SnCs2Cl4I2 (I4/mmm); DFT-PBEsol (remark: doubtful); static dielectric constant ε0: 8